First-principles data

Calculations on C7Ge5 (space group P3m1) with MACE-MPA-0 (machine-learned potential) yield an energy of formation of 0.78 eV per atom.
Calculations on HfVCSi (space group R3m) (at 5 GPa) with DFT-PBEsol yield a mean Fermi velocity of 2.887 10⁵ m/s, a spin polarisation near the Fermi level of 0.85 % and a largest spin moment on one atom of 0.304 μB.
Calculations on Mo4S7Se (space group Pm) (-4.5% biaxial strain in the (001) plane) with GW (G0W0@PBE) yield a computed band gap of 1.23 eV.
With PET-OMat-S (machine-learned potential), we obtain for In3GaN4 (space group P3m1) (+1% biaxial strain in the (0001) plane, other dimensions held) an energy relative to the unstrained cell of 2.729 meV/atom and a mean in-plane stress, positive in tension of 2.862 GPa.
With DFT-PBE, we obtain for O5TiW (space group Amm2) (+3% uniaxial strain along [001]) a lattice constant a of 3.774 Å, a lattice constant b of 3.767 Å, a lattice constant c of 13.23 Å, a density of 5.503 g/cm³, a mean distance to the nearest neighbour of 1.885 Å and a shortest distance from O to its first shell of neighbours of 1.803 Å.
Calculations on CFe3 (space group Pnma) (-1.6% biaxial strain in the (001) plane) with DFT-PBEsol yield a net moment of 1.21 μB per atom. When unstrained CFe3 (cementite, Pnma) is measured, the saturation moment per atom is 1.2 μB (291 K, average per Fe atom at 18 C).
Calculations on MnCoPdNi (space group Pmm2) with DFT (r2SCAN) yield a density of states within about 0.2 eV of the Fermi level of 0.533 states/eV per atom, a mean Fermi velocity of 4.298 10⁵ m/s, a spin polarisation near the Fermi level of -50.57 % and a largest spin moment on one atom of 3.774 μB.
Calculations on ordered ZnGeAs0.5P1.5 (space group C2) (at 6 GPa) with DFT (r2SCAN) yield a volume of 19.2 Å³ per atom.